{"formula": "RuFe₄Si₅", "sg": "P4/mmm", "case": "(1 0 5) face, no spin", "xc": "r²SCAN", "surface energy σ [J m⁻²]": 1.77}
{"formula": "GeSi₂N₄", "sg": "P2₁/m", "xc": "HSE", "calculated minimum direct energy gap [eV]": 5.40}
{"formula": "Sc₅As₄S", "sg": "Immm", "xc": "r²SCAN", "electrical resistivity due to phonon scattering at room temperature in the direction of highest conductivity (r²SCAN plus any spin-orbit coupling correction) [μΩ-cm]": 17.51}
{"formula": "InNb₆Si", "sg": "Pmna", "xc": "r²SCAN", "relative width of the superconducting gap distribution on the Fermi surface (r2SCAN functional) [%]": 31, "ξ0 (clean limit, r2SCAN) [nm]": 5, "λL (clean limit, r2SCAN) [nm]": 100, "twice the first moment of the Eliashberg function α²F(ω) in r2SCAN [meV²]": 453, "logarithmic average phonon frequency ω_log in r2SCAN [meV]": 14.8}